Task: estimate the scalar-relativistic LDA result for a pair of neutral Mo and Pt atoms in vacuum (collision treated classically, repulsive wall only, lowest state found, as a function of relative translational energy) (remark: not checked against measurements).
Answer: σ_m at 100 eV 4.90 Å², σ_m at 300 eV 3.33 Å², σ_m at 1000 eV 1.99 Å² and σ_m at 3000 eV 1.12 Å²

Task: estimate the scalar-relativistic PBE0 result for an isolated pair of neutral Nb and Cs atoms (lowest electronic state found, classical scattering by the repulsive part of the potential, by centre-of-mass energy) (remark: not checked against measurements).
Answer: σ_m at 100 eV 5.79 Å², σ_m at 300 eV 3.62 Å², σ_m at 1000 eV 1.95 Å² and σ_m at 3000 eV 1.05 Å²

Task: estimate the scalar-relativistic MP2 result for a pair of neutral Rh and Tl atoms in vacuum (collision treated classically, repulsive wall only, lowest state found, as a function of relative translational energy) (remark: not checked against measurements; far from CCSD(T), as second order isn't enough).
Answer: σ_m at 100 eV 5.61 Å²

Task: estimate the scalar-relativistic Hartree-Fock result for a pair of neutral Ga and Hf atoms in vacuum (collision treated classically, repulsive wall only, lowest state found, as a function of relative translational energy) (remark: not checked against measurements).
Answer: σ_m at 100 eV 4.56 Å², σ_m at 300 eV 2.85 Å², σ_m at 1000 eV 1.62 Å² and σ_m at 3000 eV 0.912 Å²